DFT results

low-density non-crystalline InGaZnO₄ (mass density 4.75 g/cm³), O atom (bonded to 1 In and 2 Zn; 3.76 Å from the defect) at an O vacancy (charge +2; the missing O was bonded to 2 Ga and 1 Zn; nearest metals Ga at 2.5 Å, Ga at 2.9 Å, Zn at 3.0 Å, Ga at 3.6 Å and In at 3.8 Å); LAK on r²SCAN geometries (remark: such values missed their lab check; a learned potential made the glass); ¹⁷O NMR quadrupolar coupling parameter C_Q: 4.30 MHz